First-principles data

[HSE06 on r2SCAN+rVV10 geometries] Ba-substituted polar orthorhombic Hf0.5Zr0.5O2 with Ba on 3.12% of cation sites and 1.56% of the O sites vacant to compensate it, (111) layer, 0% biaxial strain, one quasi-random Zr16Hf15BaO63 structure, lowest polarization-inversion path found with no constraint on the path, 32 formula units (remark: not checked against measurements): polarization switching barrier = 48.6 meV per formula unit
[optB88-vdW//rev-vdW-DF2] the reaction NiCp2* → Ni(Cp)* + (Cp)* on Ni/Si-terminated NiSi(111) precovered with 7.8 Ni per nm², 1.54 nm² cell (remark: the same calculation in rev-vdW-DF2 missed its lab check on clean surfaces' barriers; an adsorbate's ring lies on the surface, and has nearly left its metal): activation energy from the adsorbed reactant = 0.02 eV
[r2SCAN molecular dynamics] InGaAs2, lattice As atom given an initial recoil energy, zinc blende, CuAu-type order, NN shell 2 Ga + 2 In, N = 144 atoms, 0 K, recoil direction d = [1, -0.03, 0.14] at 47° to the nearest bond, impact parameter 1.8 Å w.r.t. the Ga atom 4.5 Å ahead, one trajectory, E_recoil = 11.9 eV: time of maximum potential energy = 228.5 fs, PKA displacement at the potential energy maximum = 4.21 Å, minimum As–As pair separation r_min attained in the simulation box = 2.18 Å, shortest As-Ga interatomic distance in the supercell during the trajectory = 2.01 Å, shortest As-In interatomic distance in the supercell during the trajectory = 2.32 Å, minimum Ga–Ga pair separation r_min attained in the simulation box = 3.37 Å
[r2SCAN+rVV10//rev-vdW-DF2] the reaction N2O* → N2* + O* on Mo(110) precovered with 8.9 Cl per nm², 1.12 nm² cell (remark: not checked against measurements; the layer rearranges into a higher form than its reference, and a lower one may exist; an adsorbed state may be short-lived): reaction energy at infinite separation of the adsorbed species = -2.91 eV
[DFT (r2SCAN)] wurtzite AlN with 8.33% Li and 16.7% Ti on the cation sublattice, fully relaxed, one Al36Ti8Li4N48 SQS, lowest unconstrained polarization switching pathway found for 48 f.u. (remark: not checked against measurements): polarization switching barrier = 62.8 meV per formula unit
[rev-vdW-DF2] decomposition of MoO2Cl2* to MoO2Cl* + Cl* over silicon-terminated Mo3Si(110) with preadsorbed oxygen (11.8 atoms/nm²), lateral cell area: 1.35 nm² (remark: this method missed its lab check on clean surfaces' barriers; the surface itself rearranges; the layer rearranges into a higher form than its reference, and a lower one may exist; it may split as it lands; the layer has a lower arrangement that the search missed): activation energy from the adsorbed reactant = 0.48 eV
[rev-vdW-DF2] the reaction Rh(hfac)(CO)2* → Rh(CO)2* + hfac* on Rh(211) precovered with 5.6 O per nm², 1.78 nm² cell, hfac: hexafluoroacetylacetonate (remark: DFT didn't follow the whole path): d_TS(Rh-O), breaking bond = 3.94 Å, imaginary frequency of the transition state (magnitude, rigid slab) = 35 1/cm, Bader charge on the adsorbate in the transition state (net) = -0.73 e, E_ZPE(TS) − E_ZPE(IS) = -0.04 eV
[PBEsol on r2SCAN geometries] H/W(110) at a coverage of 7.1 atoms/nm², recoil ejection of H from the surface, hydrogen at the very top of the slab, attached through 3 H–W bonds, recoiling perpendicularly outward, 0 K, 0.85 nm² cell (remark: the same calculation in r2SCAN missed its lab check on differences between elements' cohesive energies): energy to remove a neutral H atom to infinity without relaxation = 3.20 eV
[r2SCAN+rVV10] As2Se3 in non-crystalline form, reaction As-Se + HCl → As-Cl + H-Se of one molecule with one As-Se bond, at one 2.4 Å bond picked as typical, with the attacked As bonded to 3 Se, and the leaving Se to 1 Se and 1 As at an angle of 97° to the bond (remark: barely checked against measurements; a learned potential made the glass; other bonds change too; probably about 0.2 eV too low, to judge by coupled cluster on molecules; the highest of 2 saddles): E_a (from the molecule's lowest state next to the bond) = 1.30 eV
[DFT (r2SCAN)] amorphous In-Ga oxide (In:Ga = 1:2), In atom (bonded to 6 O; to 5 O without the defect; 2.47 Å from the defect) at an O vacancy holding two H (charge +2; as one H on metal and a hydroxyl; the missing O was bonded to 1 In and 2 Ga; nearest metals Ga at 1.9 Å, In at 2.2 Å, Ga at 2.5 Å, Ga at 2.8 Å and Ga at 3.6 Å) (remark: not checked against measurements; a learned potential made the glass; without the cell's charged background, about 0.2 eV higher per unit of positive charge; with the core hole its sign may differ): initial-state In 1s core-level shift (CLS) from the mean In binding energy in the defect-free film = 0.22 eV, initial-state In 1s core-level shift (CLS) from the same atom's binding energy in the pristine structure = 0.21 eV
[DFT (r2SCAN)] amorphous multicomponent oxide with In, Ga and Zn cations in a mole ratio of 2:1:3, Ga atom (bonded to 4 O; 3.69 Å from the defect) at an O vacancy (charge +2; the missing O was bonded to 2 In and 2 Zn; nearest metals Zn at 2.1 Å, In at 2.3 Å, In at 2.3 Å, Zn at 2.4 Å and Zn at 3.5 Å) (remark: such values missed their lab check; a learned potential made the glass; the sign means little, as η is near 1): ⁷¹Ga quadrupolar coupling constant C_Q = 11.4 MHz, EFG tensor asymmetry = 0.93
[hybrid DFT (HSE06)] Si dangling bond (backed by two Si and one Ge) with added NH2 near the interface of SiO2 on Si0.5Ge0.5(001) strained to Si, in the Si0.5Ge0.5, 0.8 Å away from interface 2 (remark: one site in one model; the site was built around H, so may be tight; a lower structure may be missing; its depth differs with its charge; not checked against measurements): passivation reaction energy (negative if exothermic) exchanging atoms with N2 molecules and H2 molecules at a Fermi level at mid-gap of Si0.5Ge0.5 = -1.95 eV, reaction energy for defect + NH3 → passivated defect + 1/2 H2 (negative if exothermic), Fermi level at midgap of Si0.5Ge0.5 = -0.84 eV